First-principles data

Within r2SCAN with a full core hole, an O atom (neighbours Zn at 2.01 Å (which has 5 O), In at 2.13 Å (5 O), In at 2.15 Å (6 O), In at 2.55 Å (5 O)) in amorphous In-Ga-Zn oxide (In:Ga:Zn = 5:1:6) (defect-free, quenched sample 6, 1 eV broadening, energy scale calibrated to ZnO's measured peak) (remark: not checked against measurements; a learned potential made the glass) is found to have a peak cross-section of the O K-edge absorption (1st of 3 peaks) of 1.26 Mb, a peak cross-section of the O K-edge absorption (2nd of 3 peaks) of 0.85 Mb and a peak cross-section of the O K-edge absorption (3rd of 3 peaks) of 0.64 Mb.
Sr on the Ti site (Sr_Ti) in rhombohedral barium titanate (space group R3m) was studied in r2SCAN with HSE06 band edges (remark: the host's gap is unsure; the carriers probably lie mostly on the host's atoms), where its transition level above valence band (0/-2) equals 0.89 eV and its transition level below conduction band (0/-2) equals 3.07 eV.
An ordered monolayer of the carboxylic acid C12H22O2 (R-COOH → RCOO* + H*, R = undec-10-enyl, H* on a surface anion) on clean (-111) surface of monoclinic ZrO2 (surface density 4.51 molecules per nm², 2 in each cell) was studied in BEEF-vdW on rev-vdW-DF2 geometries (remark: not checked against measurements), where its reaction energy per molecule (from the uncoated surface and the gas, negative if favourable) equals -2.01 eV.
Within DD-r2SCAN, a H–S defect pair (H_i–S_C) in 4H-silicon carbide (at the k site of C, total magnetic moment 0 μ_B for q = +3 and 1 μ_B for q = +2) (remark: a lower electronic state was found; it has rearranged away from the named sites; one charge is never the lowest (negative U); the pair isn't bound at some charges; one vibration describes it poorly; from an extrapolated curve; such values missed their lab check) is found to have a Huang Rhys factor (charge +2, from the geometry of charge +3) of 14.
the aqueous cleavage of the Ge-H bond of GeH2(SiH3)-H (a cluster model of SiGe) by acid hydrolysis with H3O⁺ (3 further explicit waters, etchant at 1 mol/L, direct path with no adduct) was studied in r2SCAN-D4/SMD//B3LYP-D4 (remark: this method missed its lab check; ωB97M-V's barriers for Ge and SiGe are far above those from measured etch rates), where its Gibbs energy barrier at 25 °C (largest rise from the reactants or any minimum reached first) equals 135.5 kJ/mol and its log10 of the Eyring rate per bond in s⁻¹ (25 °C, 1 mol/L of etchant) equals -10.9.
An O atom (bonded to 3 In and 1 Zn; 3.25 Å from the defect) at an O vacancy (charge 0; the missing O was bonded to 1 In, 1 Ga and 1 Zn; nearest metals Zn at 1.6 Å, Ga at 1.6 Å, In at 2.2 Å, Ga at 3.2 Å and Ga at 3.7 Å) in amorphous In-Ga-Zn-O (In:Ga:Zn = 3:2:1) was studied in r2SCAN (remark: not checked against measurements; a learned potential made the glass; with the core hole its sign may differ), where its initial-state O 1s binding-energy shift (relative to its element's mean in the defect-free film) equals 0.30 eV and its initial-state O 1s binding-energy shift (relative to the same atom without the defect) equals -0.09 eV.
aluminum substituting for gallium together with added fluorine near the amorphous Al2O3/amorphous InGaZnO4 interface (depth in a-InGaZnO4 = 0.4 Å, relative to interface 1) was studied in r2SCAN (remark: one site in one model; includes a wider rearrangement of the stack; not checked against measurements), where its binding energy (positive if bound) relative to interstitial F 6.3 Å into the amorphous InGaZnO4 (Fermi level at the VBM of amorphous InGaZnO4) equals 1.08 eV.
A surface Ti atom (bonded to 5 O, and to F of the adsorbate; 0.8 Å below the adsorbate-free surface's top heavy atom) beside reacted SiF4 (split into F3Si (on O and Ti) and F (on Ti)) on bare (101) surface of anatase TiO2 (at a coverage of 0.86/nm²) was studied in HSE06 ΔSCF on r2SCAN+rVV10 geometries (remark: its lab check passed, but had no case like this; its calibration, in a metal, may not carry over; other products may be lower; less sure for a transition metal in a compound), where its core-level Ti 2p3/2 binding energy (from the vacuum level of the adsorbate-free surface, calibrated to one measured line) equals 463.57 eV.
MoO2I2 adsorbed on Mo(110) precovered with 5.3 I per nm² (1.12 nm² cell) was studied in rev-vdW-DF2 (remark: the layer rearranges into a higher form than its reference, and a lower one may exist), where its net Bader charge on the adsorbate equals -2.11 e, its work function change on adsorption equals 0.56 eV and its highest harmonic wavenumber of the adsorbate equals 507 cm-1.
The etch step (*NH)SiF2(CH3) + HF(g) + NH3(g) → *NH2 + NH3(g) + SiF3(CH3)(g) (HF breaking the last Si-N back bond, with NH3 as the proton's relay) on α-cristobalite SiO2(101) slab terminated by 4.9 single Si–OH groups per nm² of surface (1.63 nm² surface cell) was studied in transition-state theory on HSE06-D3(BJ)//r2SCAN+rVV10 (remark: r2SCAN+rVV10 missed its lab check on barriers; a lower path may exist; a proton is already shared or passed in the adsorbed state; the products lie above the transition state), where its log10 of the rate constant of crossing the barrier in s⁻¹ (from the adsorbed state, 25 °C) equals 3.7, its log10 of the rate constant of crossing the barrier in s⁻¹ (from the adsorbed state, 250 °C) equals 8.0 and its log10 of the rate constant of crossing the barrier in s⁻¹ (from the adsorbed state, 600 °C) equals 10.2.
Within r2SCAN on r2SCAN+rVV10 geometries, a surface O atom (bonded to 2 Al, and to Al of the adsorbate; level with the adsorbate-free surface's top heavy atom; one of 3 alike) beside the adsorbed product of the step O-H* + (O)2AlEt* → (O)3Al* + C2H6 (earlier: AlEt3 monomer binds at O-H and loses Et as C2H6, then the grafted group loses Et as C2H6 to another O-H) on hydroxylated α-Al2O3(0001) surface with 15.3 bridging OH groups per nm² (at a coverage of 0.73/nm²) (remark: the product may have lower forms) is found to have a Bader charge of O (ground state) of -1.65 e, a Bader charge of O (with the core hole, counting its charge) of -0.92 e and a range of the initial-state O 1s shifts over the like atoms (highest less lowest) of 0.22 eV.
A Re–C defect pair (Re_Mo–C_S) in 2H-molybdenum disulfide (space group P6_3/mmc) (2H, expt. lattice, +1 charge state) was studied in r2SCAN, where its Bader charge of Mo (mean over 2 atoms 4.0 Å from the defect's centre) equals 1.28 e and its Bader charge of S (mean over 2 atoms 4.1 Å from the defect's centre) equals -0.62 e.